DFT results

ωB97M-V/SMD//B3LYP-D4 run on the first intermediate in the aqueous cleavage of the W-O bond of WO2(OH)-OWO2OH (a cluster model of WO3) by H2O2 (keeping its O-O bond), 3 further explicit waters, etchant at 1 mol/L, a path on which the metal first binds the new group; at this point: with the bond whole and a new group other than water on the metal finished: Wiberg bond index (WBI) for the W-O bond to the departing group = 0.77
ωB97M-V/SMD//B3LYP-D4 run on first transition state for W-O bond cleavage by F⁻ in the WO3 cluster model WO2(OH)-OWO2OH in water, no further explicit waters, etchant at 1 mol/L, a path on which the metal first binds the new group; at this point: W-F forms and H transfer finished: Wiberg bond index (WBI) for the W-O bond to the departing group = 0.77, q_IAO(central W) = 2.11 e, partial charge on the leaving oxygen from intrinsic atomic orbital analysis = -0.83 e, W-F Wiberg bond order (forming bond) = 0.14